Calculated properties

When F⁻ attack cleaving the Si-O bond of Si(CH2Cl)(CH3)2-OSiH3, a cluster model of a silylated oxide or low-k film, in water (associative pathway, 3 additional explicit waters, etchant concentration 1 mol/L) is calculated with B3LYP-D4/C-PCM (remark: this method missed its lab check), the Gibbs free energy increase at 25 °C between the two points that define the ωB97M-V barrier is 99.3 kJ mol⁻¹.

We ran r²SCAN on r²SCAN+rVV10 geometries on a surface Si atom (bonded to H, Si and Ge, and to C of the adsorbate; 0.1 Å above the adsorbate-free surface's top heavy atom) beside reacted C2H2 (inserted into a surface Ge-Si bond) on Si0.5Ge0.5(100)(2×1) surface with one hydrogen atom bonded to each end of every dimer (surface coverage 0.82 nm⁻²) (remark: one random arrangement of the alloy; other products may be lower) and found that its ground-state partial charge on Si from Bader analysis is 1.44 e and its final-state partial charge on Si from Bader analysis, including the charge of the core hole is 0.38 e.

We ran r²SCAN+rVV10 on the band of the in-plane vibration of H bonded to three Mo (mixed with the up-and-down vibration of H bonded to three Mo; the 2nd highest in wavenumber of 3 such; one mode per cell) at the reacting site after the step SiH3* → SiH2* + H* (earlier: SiH4 dissociates at its bond to H) on bare Mo(110) (1.1 nm² cell) (remark: such values missed their lab check in r2SCAN+rVV10; the product may have lower forms) and found that its wave number (harmonic) is 852 1/cm and its harmonic frequency of the deuterated isotopologue (D replacing H) is 603 1/cm.

We ran DFT-HSE06 on an Ir-for-Al substitution in α-alumina (R-3c) (charge +3, spin 3/2, about C3 symmetry, nucleus: O with 3 Al at 1.92 to 2.15 Å and 1 Ir at 1.94 Å, 1.94 Å from the atom with the most spin, mean of 3 alike) and found that its oxygen-17 hyperfine interaction tensor eigenvalue closest to zero is -1.80 MHz, its intermediate-magnitude principal value of the ¹⁷O hyperfine tensor is 4.52 MHz, its largest-magnitude principal value of the ¹⁷O hyperfine tensor is -9.94 MHz and its core correction A1c to the ¹⁷O Fermi-contact hyperfine coupling is 4.22 MHz.

We ran r²SCAN+rVV10 on the etch step (*O)2SiF2 + HF(g) + NH3(g) → (*O)SiF3 + *OH + NH3(g) (HF breaking the Si-O back bond, with NH3 as the proton's relay; once the site has reacted with 2 HF) on bare α-quartz SiO2(0001) closed by siloxane bridges (computational cell spanning 1.44 nm² in the surface plane) (remark: the saddle covers only a later part of the step) and found that its zero-point correction to the activation barrier (from the start of the path) is -0.11 eV and its zero-point vibrational energy (ZPVE) contribution to the transition state energy relative to isolated reactants is 0.14 eV.

When an O atom (bonded to 1 In and 3 Zn at 1.94 to 2.11 Å) in a-In-Zn-O (cation ratio In:Zn = 1:5) (non-defective cell, melt-quench realization 3) is calculated with r²SCAN with semicore states (remark: such values missed their lab check; a learned potential made the glass; the sign means little, as η is near 1), the ¹⁷O quadrupolar coupling constant C_Q is -2.18 MHz.

When a polar o-phase (Pca21) Hf0.5Zr0.5O2 (111) layer between two grounded Pt (111) contacts (6 cation planes thick, ordered alloy, fcc Pt strained to fit the film, abrupt single-domain model, polarization counted from cubic fluorite, with 1/2 O added for each outermost cation at its top interface) is calculated with LDA on r²SCAN+rVV10 geometries (remark: not checked against measurements; an electrode reconstructed; such voltages were far off in lab checks, mostly with the wrong sign), the (φn^top − φn^bottom)/e at zero displacement field is 0.73 V.

When SiBr2CH3* scission to SiBrCH3* + Br* on Si-terminated ZrSi2 (021) (axis convention c < a < b) is calculated with r²SCAN+rVV10//rev-vdW-DF2 (remark: the same calculation in rev-vdW-DF2 missed its lab check; the saddle has no imaginary mode on a rigid slab; further bonds break past the saddle), the energy barrier for the surface reaction from the adsorbed initial state is 0.44 eV.

We ran DD-r²SCAN + one-dimensional multiphonon theory with HSE06 coupling on a P-for-Al substitution in w-aluminum nitride (spin magnetic moments of 1 and 0 μB in charge states -1 and -2, respectively) (remark: one charge is never the lowest (negative U); such values missed their lab check badly, and real capture can be far faster) and found that its σn (direct multiphonon, 300 K, q = -1) is 3.2e-18 cm².

We ran rev-vdW-DF2//r²SCAN+rVV10 on the removal of one surface atom as H2O(g) on tetragonal SrTiO3(001) surface with SrO termination, bare to begin with, plus 2.5 adsorbed HF per nm² (simulation cell with a 1.21 nm² cross-section parallel to the surface) (remark: not checked against measurements; an upper bound) and found that its energy cost of removal at the easiest site found, with any ligands abstracted from the surface is 1.71 eV.

When the formation of Co(PF3)4* and H* from CoH(PF3)4* on the Co/Si-terminated CoSi(100) slab with CH3 preadsorbed at a surface density of 5.1 nm⁻² (1.56 nm² of surface per periodic cell) is calculated with harmonic transition-state theory on RPBE//rev-vdW-DF2 (remark: it may split as it lands; the barrier may be too high, as the path starts above the reactants' lowest state; may be too fast, as any rise to the separated fragments isn't counted; the reactant is unbound in this method, so this means little), the log10(kf/s⁻¹) at 200 °C is -6.0, the log10(kf/s⁻¹) at 300 °C is -2.8 and the log10(kf/s⁻¹) at 400 °C is -0.6.

When an In atom (bonded to 5 O; 3.34 Å from the defect) at an O vacancy with two H 2.1 and 4.1 Å away (charge +2; as one H on metal and a hydroxyl; the missing O was bonded to 1 In and 2 Ga; the metals nearest to the vacant site are Ga at 2.4 Å, In at 2.5 Å, Ga at 2.6 Å, In at 3.2 Å and In at 3.3 Å) in amorphous InGaZnO_x (In/Ga/Zn molar ratio 3/2/1) is calculated with HSE06 on r²SCAN geometries (remark: such values missed their lab check, which had only other elements; a learned potential made the glass), the ¹¹⁵In quadrupole coupling C_Q (eQV_zz/h) is -216 MHz.

We ran PBEsol on r²SCAN geometries on Ga impurity in vanadium nitride (VN) (P-6m2) (chemical potentials bounded by the elemental phases or spontaneous vacancy formation, competing compounds not considered) (remark: not checked against measurements) and found that its Q_int (equilibrium, V-rich, from the most stable site) is 7.88 eV and its Q_int (equilibrium, N-rich, from the most stable site) is 10.64 eV.

When an O atom (neighbours Ga at 1.88 Å (which has 4 O), In at 2.04 Å (4 O), In at 2.18 Å (5 O); 2.31 Å from the defect) at an O vacancy holding one H (charge +1; as H on metal; the missing O was bonded to 3 In and 1 Ga; nearest metals In at 2.0 Å, In at 2.1 Å, Ga at 2.4 Å, In at 2.6 Å and In at 3.8 Å) in a-In-Ga-O (cation ratio In:Ga = 1:1) is calculated with DFT-r2SCAN (remark: not checked against measurements; a learned potential made the glass; without the cell's charged background, about 0.2 eV higher per unit of positive charge; with the core hole its sign may differ), the initial-state contribution to the O 1s binding energy shift from the average over O atoms in the defect-free film is 0.44 eV and the defect-induced initial-state shift in the O 1s binding energy of the same atom is 0.57 eV.

When a free-standing (0001) slab, 2 nm thick, of Cu2Al3 (P-3m1) (20 atomic layers thick, Al surface and Cu subsurface layers on each side, 0.95 Å apart before relaxation) is calculated with DFT-r2SCAN (remark: magnetic here, unlike the bulk, perhaps spuriously; another spin state competes), the maximum atomic magnetic moment is 0.06 μ_B, the minimum local magnetic moment (negative if antiparallel to the largest) is 0.00 μ_B and the summed site magnetic moments Σm_i per 20-atom cell is 0.18 μ_B.

We ran r²SCAN+rVV10 on the etch step (*P)2(*PH)GaF → the surface without it + GaF(g) (GaF leaving; once the site has reacted with 1 HF) on GaP (110) surface, no adsorbates (simulation cell with a 1.25 nm² cross-section parallel to the surface) and found that its zero-point correction to the reaction energy to the separated products is -0.08 eV.